{"formula": "nickel disilicide", "sg": "Fm-3m, no. 225", "case": "suspended (111)-oriented film, 1.24 nm in thickness,, slab of 12 atomic layers cleaved to leave Si 0.78 Å above the underlying Ni plane on each face, upper face carrying an ordered array of 8 N adatoms per nm²", "xc": "PBEsol on rescaled r2SCAN geometries", "remark": "not checked against measurements", "adsorption energy per N atom relative to ½ N2 (negative = bound, no ZPE) [eV]": 1.20}